the [Ru(C2H7NO)2(H2O)2]³⁺ complex in water (octahedral, doublet, ligand bound by 2 alcohol OH and 2 amine N, protonated at coordinated alcohol O ×2; ligand, in any protonation state: ethanolamine) was studied in B3LYP-D4/C-PCM with no outer waters, where its shortest bond length from Ru to the ligand's alcohol OH equals 2.019 Å, its longest bond length from Ru to the ligand's alcohol OH equals 2.131 Å, its shortest bond length from Ru to the ligand's amine N equals 2.064 Å, its longest bond length from Ru to the ligand's amine N equals 2.083 Å, its shortest Ru–O(aqua) bond length equals 2.035 angstrom and its Ru–H2O bond length (max) equals 2.090 angstrom.